First-principles data

We ran PBEsol on HSE06 geometries on Y on Hf's site in HfO2 (Pca21) (charge 0, spin 1/2, about C1 symmetry, nucleus: O with 3 Hf at 2.13 to 2.25 Å and 1 O at 2.34 Å, with the most spin) (remark: a lower, rearranged state exists; the defect's images may have set the spin's place; the electron may be partly the host's own) and found that its isotropic ¹⁷O hyperfine coupling a is -27.6 MHz, its axial ¹⁷O hyperfine coupling b (A∥ = a + 2b) is -67.1 MHz, its quadrupole coupling eQVzz/h of ¹⁷O is -5.95 MHz and its net spin on the atom (in its Voronoi cell) is 0.436 electrons.
We ran PBEsol on HSE06 geometries on an O-site vacancy next to a substitutional Ga impurity at the Al site in θ-Al2O3 (C2/m, no. 12) (charge -1, spin 1/2, on the Al site with 4 O at a mean 1.77 Å and the O site with 3 Al at a mean 1.79 Å, about C1 symmetry, nucleus: O with 4 Al at 1.79 to 2.03 Å, 2.03 Å from the atom with the most spin) and found that its isotropic ¹⁷O hyperfine coupling a is -70.5 MHz, its axial ¹⁷O hyperfine coupling b (A∥ = a + 2b) is -4.86 MHz, its quadrupole coupling eQVzz/h of ¹⁷O is -1.14 MHz and its net spin on the atom (in its Voronoi cell) is 0.051 electrons.
When a substitutional Mg impurity at the Zr site next to a substitutional F impurity at the O site in baddeleyite (ZrO2) (charge 0, spin 1/2, on the O site with 3 Zr at a mean 2.09 Å, about C1 symmetry, nucleus: O with 1 Mg at 2.18 Å and 2 Zr at 2.20 to 2.25 Å, with the most spin) is calculated with r2SCAN on HSE06 geometries (remark: this charge is never the stable one; in a test radical the isotropic part was over 25% off the all-electron value), the isotropic ¹⁷O hyperfine coupling a is -90.5 MHz and the axial ¹⁷O hyperfine coupling b (A∥ = a + 2b) is -118 MHz.